Calculated properties

Within PBEsol, a (110) slab of Al3Co2Ti (space group P4/mmm) (9.9 Å thick film) is found to have a density of states within about 0.2 eV of the Fermi energy of 0.824 states/eV per atom.
Within vdW-DF2, Ga on the Hg site (4-fold site) in mercuric sulfide (HgS) (space group Pmn21) (1/12 substitution) (remark: doubtful: it includes the strain energy of another functional's geometry) is found to have a substitutional energy of -1.24 eV.
Within r2SCAN, a (10-10) slab of BiSnCs (space group P63mc) (7.9 Å thick film) is found to have an average nearest-neighbour interatomic distance of 3.271 Å, a slab thickness between the outermost nuclei of 7.520 Å and a shortest interatomic distance d_min of 2.920 Å.
The (010) surface of Ba3MgGe2 (space group Ibam) (7.7 Å film) was studied in r2SCAN+D3(BJ) (remark: doubtful: the gap is so narrow that the bands may be crossed or inverted), where its calculated bandgap equals 0.14 eV.
Sn on the Li site (site 1 of 3) in TaLi7O6 (space group R3) (1/14 substitution) was studied in LDA, where its calculated largest gap near EF equals 2.049 eV and its calculated energy separation between the highest filled and lowest empty states equals 0.276 eV.
Within HSE06, the (110) surface of Cs2KInCl6 (space group Fm-3m) (7.7 Å film) is found to have an average nearest-neighbour interatomic distance of 2.766 Å, a slab thickness between the outermost nuclei of 6.750 Å and a shortest interatomic distance d_min of 2.452 Å.
Within r2SCAN, Pb on the vanadium site in NbVO4 (space group C2/c) (1/4 substitution) is found to have a unit-cell parameter a of 7.061 Å, a length of lattice vector b of 10.88 Å, a c-axis lattice parameter of 5.176 Å, an average distance from the dopant site to its 6 nearest neighbors of 2.512 Å and a relative change in volume per atom of 12.31 %.
Within HSE06, a (010) slab of Si5CGe4 (space group Cm) (3.7 Å thick film) is found to have a valence band maximum below the vacuum level of 5.47 eV.
Within rVV10, Br substituting for Se in HfZr2S4Se2 (space group P-3m1) (1 in 8) (remark: doubtful) is found to have a net μ_spin per cell of 0.145 μ_B and a highest spin moment of any atom of 0.020 μ_B.
A (110) slab of Pd5Ge (space group C2/m) (8.9 Å thick film) was studied in SOGGA (remark: doubtful: it includes the strain energy of another functional's geometry), where its surface energy per unit area equals 1.70 J m⁻².
Within WC, I on the Se site (next to 6 Pb) in Sn2Pb3S3Se2 (space group Cm) (1/6 substitution) (remark: doubtful: it includes the strain energy of another functional's geometry) is found to have a substitutional energy of 0.67 eV.
A (010) slab of Cd3MgS3Se (space group Cm) (4.1 Å thick film) was studied in PET-OMAD-S (machine-learned potential), where its surface energy per unit area equals 0.38 J m⁻².
Within r2SCAN, InAl2As3 (space group Pmn21) is found to have a conduction-band effective mass of 0.10 m₀.
Hf on the Ru site in CsCl-type RuTi (1/16 substitution) was studied in SevenNet-l3i5 (machine-learned potential), where its substitutional energy equals 2.12 eV.
A (110) slab of MoV2Ti (space group F-43m) (8.6 Å thick film) was studied in mBEEF, where its density of states within about 0.2 eV of the Fermi energy equals 1.491 states/eV per atom.
A neutral C vacancy defect in dipotassium carbonate (K2CO3) (space group P21/c) (24-atom simulation cell) was studied in HSE06, where its calculated largest gap near EF equals 4.195 eV and its calculated energy separation between the highest filled and lowest empty states equals 4.195 eV.
Within PBEsol, MoSc2MgO6 (space group R3) is found to have a highest spin moment of any atom of 1.113 μ_B.
Within PBE0, neutral Sb on the Ag site in AgK2Fr3Sb2 (space group R-3m) (32-atom simulation cell) is found to have a net μ_spin per cell of 2 μ_B and a highest spin moment of any atom of 0.513 μ_B.
Al4GaAsSb4 (space group Imm2) was studied in vdW-DF3-opt1 (remark: doubtful: it includes the strain energy of another functional's geometry), where its E_form equals -0.21 eV atom⁻¹.
Within WC, a (11-20) slab of TlLuPo2 (space group R-3m) (4.4 Å thick film) is found to have a CBM depth below vacuum of 3.45 eV.
A neutral native Rb interstitial in RbGeO6I (space group P312) (27-atom simulation cell, with respect to the elemental phases) was studied in MACE-MPA-0 (machine-learned potential), where its formation energy E_f equals -2.01 eV.
Within PBEsol, a neutral Ra vacancy defect in MnRa2F6 (space group P-3m1) (27-atom simulation cell) (remark: doubtful: the cell's symmetry or starting geometry may have kept it from a lower structure) is found to have a highest spin moment of any atom of 3.938 μ_B.
Within PBEsol, a (010) slab of vanadyl molybdate (VMoO5) (space group Cm) (9.3 Å thick film) is found to have a density of states within about 0.2 eV of the Fermi energy of 0.368 states/eV per atom.
Neutral interstitial He in Al7Cr (space group Fm-3m) (32-atom simulation cell) was studied in PBEsol+DMFT, where its maximum long-time d-shell magnetic moment in the paramagnetic phase equals 2.989 μ_B and its largest instantaneous d-shell magnetic moment equals 3.364 μ_B.